Calculated properties

Q: What does vdW-DF-C09 give for fluorite CdF2 (uniaxial strain ∥ [110]: -4.5%, transverse dimensions constant) (remark: doubtful)?
A: The orientationally averaged effective hole mass (harmonic average) is 2.748 m₀.

Q: What does PBEsol give for Co2GePt2Si3 (Pm)?
A: The unit-cell parameter a is 5.290 Å, the b-axis lattice constant is 3.447 Å, the lattice parameter c is 5.923 Å, the crystallographic density D_x is 10.22 g/cc, the average nearest-neighbor distance ⟨d_NN⟩ is 2.346 Å and the β (conventional cell) is 90.28 deg.

Task: estimate the MACE-MPA-0 (machine-learned potential) result for CuZn2O3 (Cm) (remark: without LO-TO splitting).
Answer: maximum zone-center phonon frequency (no LO-TO splitting) 500 1/cm

Task: estimate the r²SCAN result for Ba3O9Ti2Zr (P4mm) (remark: doubtful).
Answer: shortest O nearest-neighbour distance 1.888 Å and largest O–ligand distance in the first coordination shell 2.089 Å

Task: estimate the LDA result for GeSc2Se2Te2 (R3m) (ε_biax = +2% in the (0001) plane).
Answer: density of states within about 0.2 eV of the Fermi energy 0.244 states/eV per atom

Q: What does PET-OMAD-S (machine-learned potential) give for Ga3O6Sc (Cm) (ε_biax = +3% in the (001) plane)?
A: The mean atomic volume is 10.9 Å³ per atom.

Task: estimate the PW91 result for Ba2O9SrTi3 (Cmmm).
Answer: average electron effective mass 0.58 m₀

Q: What does MACE-MPA-0 (machine-learned potential) give for Mg4SeTe3 (P-4m2) (ε_biax = -0.75% in the (100) plane)?
A: The mean atomic volume is 32.0 Å³ per atom.

Task: estimate the TPSS result for HfNiPZr (Pm).
Answer: density of states within about 0.2 eV of the Fermi energy 0.678 states/eV per atom

Q: What does PET-OMAD-S (machine-learned potential) give for Ta4WC5 (C2/m)?
A: The E_f is -0.51 eV/atom.

Q: What does PBE give for NbP (P-6m2)?
A: The crystallographic density D_x is 6.426 g/cc, the average nearest-neighbor distance ⟨d_NN⟩ is 2.545 Å, the unit-cell parameter a is 3.328 Å, the lattice parameter c is 3.337 Å and the shortest interatomic distance involving Nb is 2.545 Å.
Measurements on NbP (β, I41md) find a density of 6.54 g/cm³ (X-ray).

Task: estimate the SevenNet-l3i5 (machine-learned potential) result for MoP (P-6m2) (-1.2% biaxial strain in the (0001) plane).
Answer: energy relative to the unstrained structure 3.676 meV/atom and mean in-plane stress σ_∥ (positive = tensile) -3.363 GPa

Task: estimate the PBE result for FeMnNi2 (P4/mmm).
Answer: E_f -0.02 eV/atom

Q: What does PBE+SOC give for tetragonal O3W (P4/nmm) (-1.5% biaxial (100) strain at constant perpendicular cell length)?
A: The average electron effective mass is 0.24 m₀.
When unstrained O3W (P21/c) is measured, the electron mass is 0.9 m_e (298 K, approximate value).

Task: estimate the PBE result for As3In4N (R3m) (+2.4% biaxial (10-10) strain at constant perpendicular cell length).
Answer: density of states within about 0.2 eV of the Fermi energy 0.110 states/eV per atom

Task: estimate the LDA result for Al2PSb (R3m) (+1% biaxial (0001) strain at constant perpendicular cell length).
Answer: wavenumber of the lowest-lying optical phonon at the Brillouin zone centre (negative if imaginary) 76.47 1/cm

Task: estimate the r²SCAN+rVV10 result for CrMoN2 (P3m1) (lattice parameters set to WMoN2 values).
Answer: magnetic moment per atom 0.51 Bohr magnetons per atom

Task: estimate the PBE result for Cu7InO4 (C2/m).
Answer: unit-cell parameter a 6.479 Å, b-axis lattice constant 6.054 Å, lattice parameter c 9.224 Å, crystallographic density D_x 5.809 g/cc, average nearest-neighbor distance ⟨d_NN⟩ 1.917 Å and β (conventional cell) 99.80 deg

Task: estimate the PBEsol result for AuCsTe (Pmma) (remark: doubtful).
Answer: ε_∞ (isotropic average) 6.671 and polarization-averaged long-wavelength refractive index 2.583

Task: estimate the MS2 result for GeS4Sb2 (R-3m) (remark: doubtful: it includes the strain energy of another functional's geometry).
Answer: total-energy difference E − E_R3m 106.6 meV/atom

Q: What does MACE-MPA-0 (machine-learned potential) give for Ni3PtSi4Ti4 (Pm)?
A: The shear modulus (VRH average) is 88.93 GPa, the modulus of elasticity (Hill average) is 226.7 GPa, the ν_H is 0.275, the longitudinal sound velocity v_l (polycrystalline) is 6.485 km/s, the v_t (polycrystal) is 3.615 km/s and the Debye temperature from elastic constants is 500.5 K.

Task: estimate the LDA result for Ge3Pd4Si (Pm).
Answer: density of states within about 0.2 eV of the Fermi energy 0.246 states/eV per atom

Q: What does GFN1-xTB (tight binding) give for Al4As3P (Pmm2) (+3% biaxial (001) strain at constant perpendicular cell length)?
A: The energy relative to the unstrained structure is 16.53 meV/atom and the mean in-plane stress σ_∥ (positive = tensile) is 3.806 GPa.

Task: estimate the rev-vdW-DF2 result for MnPTe3 (C2).
Answer: magnetic moment per atom 0.01 Bohr magnetons per atom